{"formula": "tetragonal PdHg intermetallic", "sg": "P4/nmm", "xc": "r2SCAN", "net magnetization [μ_B/atom]": 0.0}
{"formula": "rhombohedral Ba2ZrPoO6", "sg": "R-3", "xc": "r2SCAN", "net magnetization [μ_B/atom]": 0.0}
{"formula": "hexagonal cesium nickel arsenide (Cs2Ni3As3)", "sg": "P-6m2", "xc": "r2SCAN+rVV10", "net magnetization [μ_B/atom]": 0.0}
{"formula": "BaI2F", "sg": "P4/nmm", "xc": "rev-vdW-DF2", "net magnetization [μ_B/atom]": 0.0}
{"formula": "tetragonal ordered Na0.5Li2.5Sn", "sg": "I4_1/amd", "xc": "r2SCAN", "net magnetization [μ_B/atom]": 0.0}
{"formula": "tetragonal sodium beryllium silicide (NaBeSi)", "sg": "P4/nmm", "xc": "r2SCAN", "net magnetization [μ_B/atom]": 0.0}
{"formula": "YSe2", "sg": "P4/nmm", "xc": "r2SCAN+rVV10", "net magnetization [μ_B/atom]": 0.0}
{"formula": "Rb3Ga4SbBr12", "sg": "I23", "xc": "r2SCAN+rVV10", "net magnetization [μ_B/atom]": 0.0}
{"formula": "trigonal Th2AsON", "sg": "P3m1", "xc": "HSE06", "net magnetization [μ_B/atom]": 0.0}
{"formula": "Na2TiOBr4", "sg": "Imm2", "xc": "rev-vdW-DF2", "net magnetization [μ_B/atom]": 0.0}
{"formula": "IBrCl", "sg": "P-1", "xc": "rev-vdW-DF2", "net magnetization [μ_B/atom]": 0.0}
{"formula": "triclinic molybdenum oxide tetrachloride (MoOCl4)", "sg": "P-1", "xc": "r2SCAN+D4", "net magnetization [μ_B/atom]": 0.0}
{"formula": "orthorhombic rubidium platinum phosphide (Rb2PtP2)", "sg": "Cmcm", "xc": "r2SCAN", "net magnetization [μ_B/atom]": 0.0}
{"formula": "monoclinic InTaOCl4", "sg": "C2", "xc": "r2SCAN+rVV10", "net magnetization [μ_B/atom]": 0.0}
{"formula": "B2 NdZn", "xc": "r2SCAN", "remark": "4f moments left out", "net magnetization [μ_B/atom]": 0.0}
{"formula": "tetragonal potassium trifluorocuprate(II) (KCuF3)", "sg": "P4/mbm", "xc": "r2SCAN", "net magnetization [μ_B/atom]": 0.0}
{"formula": "orthorhombic Rb3Mg3H2F7", "sg": "Pmmm", "xc": "r2SCAN+rVV10", "net magnetization [μ_B/atom]": 0.0}
{"formula": "orthorhombic trisodium orthoborate (Na3BO3)", "sg": "Cmc2_1", "xc": "PBEsol", "net magnetization [μ_B/atom]": 0.0}
{"formula": "hexagonal SrCu intermetallic", "sg": "P6_3/mmc", "xc": "PBEsol", "net magnetization [μ_B/atom]": 0.0}
{"formula": "BiSBr", "sg": "Pnma", "xc": "rev-vdW-DF2", "net magnetization [μ_B/atom]": 0.0}
{"formula": "tetragonal InPS4", "sg": "I-4", "xc": "rev-vdW-DF2", "net magnetization [μ_B/atom]": 0.0}
{"formula": "orthorhombic LiCaBi intermetallic", "sg": "Pnma", "xc": "HSE06", "net magnetization [μ_B/atom]": 0.0}
{"formula": "tetragonal NaPd2In intermetallic", "sg": "I4/mmm", "xc": "r2SCAN", "net magnetization [μ_B/atom]": 0.0}
{"formula": "rhombohedral scandium sesquiselenide (Sc2Se3)", "sg": "R-3m", "xc": "r2SCAN", "net magnetization [μ_B/atom]": 0.0}
{"formula": "trigonal thorium titanate (ThTi2O6)", "sg": "P-31m", "xc": "HSE06", "net magnetization [μ_B/atom]": 0.0}
{"formula": "orthorhombic PbGeS3", "sg": "Pnma", "xc": "r2SCAN", "net magnetization [μ_B/atom]": 0.0}
{"formula": "tetragonal magnesium molybdate (MgMoO4)", "sg": "P-42_1m", "xc": "r2SCAN", "net magnetization [μ_B/atom]": 0.0}
{"formula": "trigonal sodium hexafluorohafnate(IV) (Na2HfF6)", "sg": "P-3m1", "xc": "r2SCAN", "net magnetization [μ_B/atom]": 0.0}
{"formula": "trigonal lithium thorium copper arsenide (LiThCuAs2)", "sg": "P3m1", "xc": "r2SCAN", "net magnetization [μ_B/atom]": 0.0}
{"formula": "hexagonal ordered Ba0.5Sr0.5Tl3", "sg": "P-6m2", "xc": "r2SCAN", "net magnetization [μ_B/atom]": 0.0}
{"formula": "rhombohedral cesium tantalum rhenium oxide (Cs2Ta3ReO12)", "sg": "R3m", "xc": "HSE06", "net magnetization [μ_B/atom]": 0.0}
{"formula": "trigonal CaB6N6Cl2", "sg": "P3", "xc": "r2SCAN+rVV10", "net magnetization [μ_B/atom]": 0.0}